First-principles data

When Co4Ti3Al in Im-3m is calculated with MACE-MPA-0 (machine-learned potential), the aggregate compressional wave velocity V_P is 6.087 km/s, the speed of sound (shear waves, polycrystal) is 3.027 km/s and the Debye temperature from elastic constants is 433.3 K.
We ran MACE-MPA-0 (machine-learned potential) on PbSrHf2O6 in Fm-3m and found that its aggregate compressional wave velocity V_P is 5.816 km/s, its speed of sound (shear waves, polycrystal) is 3.262 km/s and its Debye temperature from elastic constants is 445.3 K.
We ran PET-MAD-S 1.6 (machine-learned potential) on fluorite-type PtSn2 and found that its aggregate compressional wave velocity V_P is 3.197 km/s, its speed of sound (shear waves, polycrystal) is 1.464 km/s and its Debye temperature from elastic constants is 173.5 K.
We ran WC on gold(I) oxide in the cuprite structure and found that its aggregate compressional wave velocity V_P is 3.049 km/s, its speed of sound (shear waves, polycrystal) is 0.421 km/s and its Debye temperature from elastic constants is 55.51 K.